First-principles data

Sb substituting for Se in Cu3NbSeTe3 (R3m) (1 in 4) was studied in DFT (r2SCAN), where its length of lattice vector a equals 8.306 Å, its c lattice constant equals 10.34 Å, its ⟨dNN⟩ (dopant site, 4-fold coordination) equals 2.611 Å and its atomic volume change ΔΩ/Ω0 equals 0.730 %. Within hybrid DFT (HSE06), Ag4Hg2SiGeS6Te2 (Pm) is found to have a Ge–neighbour distance averaged over the 3 closest atoms of 2.230 Å and a Si–neighbour distance averaged over the 3 closest atoms of 2.135 Å. Within DFT (PBEsol), the (001) facet of monoclinic RuCuO4 (P21/c) (10.3 Å slab) is found to have a surface energy σ of 0.9 J m⁻². Within DFT (PBEsol), Cu(Co) in cubic CoNiAs (F-43m) (1 out of 8) is found to have a density of states N(E) averaged over approximately EF ± 0.4 eV of 0.748 states/eV per atom, a spin polarisation of the electronic states near the Fermi level of 0.84 %, a cell spin magnetic moment of 0.373 μ_B and a largest on-site spin moment of 0.043 μ_B. Within HSE06+D3(BJ), Sn(Ga) in trigonal AgGaP2Se6 (P-31c) (1 out of 4) is found to have a ΔE_sub of 0.9 eV. Within DFT (r2SCAN), the (100) facet of tetragonal NbNiSi (P4/nmm) (8.8 Å slab) is found to have a density of states N(E) averaged over approximately EF ± 0.2 eV of 0.878 states/eV per atom. Within HSEsol+SOC, a (11-20)-oriented film of Y2PtTe (approximately 10 Å thick, indexed in the ordered unit cell, with Ir on the outermost Pt sites) is found to have a theoretical band gap of 0.0 eV. The (10-10) facet of hexagonal MgScGa (P-62m) (6.0 Å slab) was studied in hybrid DFT (HSE06), where its density of states N(E) averaged over approximately EF ± 0.2 eV equals 0.778 states/eV per atom.